Calculated properties

| Crystal | System | Method | Remark | Result |
|---|---|---|---|---|
| SiCl2N(CH3)2/MoSi2(110) (tetragonal phase, Mo/Si-terminated) | - | rev-vdW-DF2 | some starts fell apart, so it may be short-lived | smallest bond length between N of the adsorbate and Si of the surface 2.04 Å; smallest bond length between Si of the adsorbate and Mo of the surface 2.48 Å; shortest Si-Si bond length at the adsorbate/surface interface 2.84 Å; d(C–N) in the adsorbate 1.48 Å; d(N–Si) in the adsorbate 1.92 Å; longest silicon-chlorine bond length in the adsorbate 2.14 Å |
| adsorbed N on the F-saturated Si(111) surface, one F per surface Si atom | 0.87/nm² coverage | r2SCAN+rVV10 | an idealized termination | shortest N_ads–Si_surf bond distance 1.74 Å |